According to r²SCAN+rVV10, SrCaTe2 (No. 123) has a phonon cutoff frequency of 195 cm⁻¹, a zone-center wavenumber ν_LO of the highest longitudinal mode of 194 cm⁻¹, a phonon band centre of 110 cm⁻¹, a first-moment Debye temperature of 210 K, a widest phononic band gap of 0 cm⁻¹ and a vibrational energy at 0 K of 20.4 meV atom⁻¹.